Simulation summary

free-standing (100) film of 8 cation layers cut from body-centred tetragonal (P42/mnm) ZnO, indexed with a = 5.5 Å, b = 5.5 Å, c = 3.3 Å, no adsorbates by r2SCAN+rVV10 (remark: not checked against measurements) → longitudinal surface stress along the 3.25 Å edge of the surface cell (negative if compressive) -0.93 N/m, surface stress f_⊥ (perpendicular to the 3.25 Å cell edge, positive for tension) -1.16 N/m, absolute in-plane shear surface stress parallel to the 3.25 Å cell edge 0.00 N/m